DFT results

formula & symmetry & theory & formation energy [eV/atom] \\
\hline
InHf$_8$ & I4/mmm & r2SCAN & -0.06 \\
Sc$_6$GeC$_2$S$_3$ & C2/m & r2SCAN & -1.49 \\
Ni$_2$Y$_5$Te & I4/mcm & r2SCAN & -0.58 \\
Na4U3S8 & R-3m & r2SCAN+rVV10 & -1.64 \\